compound & symmetry & theory & remark & net magnetic moment μ [μ_B/atom] \\
\hline
Ag2 Hg1 Sn1 Te4 & P3m1 & r²SCAN+rVV10 & - & 0.00 \\
K1 Sc2 Sr1 Zn8 & P6/mmm & r²SCAN+rVV10 & - & 0.00 \\
Bi1 Mn7 O24 Y8 & P-1 & r²SCAN+U & - & 0.70 \\
Au3 Nd3 Sb4 & I-43d & r2SCAN & 4f moments left out & 0.00 \\
Au1 Ba1 Si1 & P2_13 & r2SCAN & - & 0.00 \\
Ta2CSe & R-3m & r2SCAN & - & 0.00 \\
Al20 Li2 Mg1 & I4mm & r2SCAN & - & 0.00 \\
Al7 Co6 Mn2 Pb1 & P4/nmm & r2SCAN & - & 0.00 \\
Hf3 Os4 Sn1 & P4/mmm & r2SCAN & - & 0.00 \\
Al5 Fe2 & P6_3/mmc & r2SCAN & - & 0.00 \\
Bi2 Sr6 Te3 & C2/m & r²SCAN+rVV10 & - & 0.00 \\
B1 Ba2 Cl17 Zr6 & I4/m & r²SCAN+rVV10 & - & 0.00 \\